Simulation summary

We ran the learned potential PET-OMat (on structures that it relaxed and DFT didn't) on rhombohedral CaUO₄ (ion: O, by: vacancy) and found that its activation energy for O vacancy hopping (machine-learned force field) is 0.14 eV and its activation energy for oxygen migration in all three dimensions by the vacancy mechanism, from a machine-learned interatomic potential is 3.22 eV.